First-principles data

formula, space group, case, theory, phonon-limited in-plane resistivity ρab at 300 K [uOhm cm], phonon-limited electrical resistivity ρc at 300 K [uOhm cm], electron-phonon coupling constant λ, electron mean free path at 300 K [nm]
ordered Ta2Ge0.5Si0.5, No. 97, same cell size and shape as Hf4GeSi, r2SCAN meta-GGA, 97.48, 46.83, 0.708, 2.733